{"formula": "amorphous SiO2", "case": "one Cl2 molecule, at one cell's bottleneck, in a ring of 9 Si and 9 O atoms, centred 2.17 Å from the nearest atom of the undisturbed glass, closest contact Cl to O 2.71 Å", "xc": "transition-state theory on r2SCAN+rVV10", "remark": "not checked against measurements; a learned potential made the glass; may hold only below about 10^2 Pa; uncertain by an order of magnitude or more; a real film may be far more permeable", "log10 of the permeability in mol/(m s Pa) (that cell's, dilute gas, 25 °C)": -37.6}
{"formula": "amorphous silicon oxycarbide with 9% C and no H (modelled as Si42C10O64)", "case": "one N2 molecule", "xc": "transition-state theory on rev-vdW-DF2 on r2SCAN+rVV10 geometries", "remark": "not checked against measurements; the glass is a bond-switching model; for the intact gas, which may also react with the glass; uncertain by an order of magnitude or more; a real film may be far more permeable; in some cells the top is approximate, as no saddle converged", "log10 of the permeability in mol/(m s Pa) (dilute gas, 25 °C, median over 5 cells)": -29.0, "log10 of the permeability in mol/(m s Pa) (dilute gas, 200 °C, median over 5 cells)": -23.8, "log10 of the permeability in mol/(m s Pa) (dilute gas, 400 °C, median over 5 cells)": -21.1, "log10 of the permeability in mol/(m s Pa) (dilute gas, 900 °C, median over 5 cells)": -18.3}
{"formula": "fluorinated silicate glass (SiOF) containing 7 at.% F (Si₃₆F₈O₆₈ cell)", "case": "one NH3 molecule, at one cell's bottleneck, in a ring of 8 Si and 8 O atoms, centred 1.71 Å from the nearest atom of the undisturbed glass, closest contact H to O 2.15 Å", "xc": "transition-state theory on r2SCAN+rVV10", "remark": "not checked against measurements; the glass is a bond-switching model; a lower path may be missing; uncertain by an order of magnitude or more; a real film may be far more permeable", "log10 of the permeability in mol/(m s Pa) (that cell's, dilute gas, 200 °C)": -21.4, "log10 of the permeability in mol/(m s Pa) (that cell's, dilute gas, 400 °C)": -19.6, "log10 of the permeability in mol/(m s Pa) (that cell's, dilute gas, 900 °C)": -17.6}
{"formula": "B/P co-doped amorphous silica (3 B and 2 P per 14 Si, Si₂₈B₆P₄O₇₅ supercell)", "case": "one CO2 molecule", "xc": "transition-state theory on r2SCAN on r2SCAN+rVV10 geometries", "remark": "not checked against measurements; the glass is a bond-switching model; may hold only below about 10^4 Pa; uncertain by an order of magnitude or more; a real film may be far more permeable", "log10 of the permeability in mol/(m s Pa) (dilute gas, 25 °C, median over 5 cells)": -35.9}